DFT results

Compound, Symmetry, Case, Functional, Ionisation energy [eV]
NaSb (001), "P2_1/c, monoclinic", 16.4 Å film, HSE06@PBE, 3.72
ordered Zn0.5Hg0.5Te (11-20), "R3m, rhombohedral", 11.3 Å film, GGA-PBE, 5.06